First-principles data

[r²SCAN] Hf2Ta2C3(0 0 1) slab [C2/m, no. 12]: surface energy σ = 2.52 J m-2
[r²SCAN] open-framework Si (Si24) [Cmcm]: ρ_calc = 2.15 g/cm³, signed distance to the hull of all other phases (positive above) = 111 meV/atom, atomisation energy per atom = 4.56 eV/atom [expt.: density = 2.163 g/cm³ (Si24); Si (Fd-3m): cohesive energy = 439 kJ/mol (enthalpy of atomization)]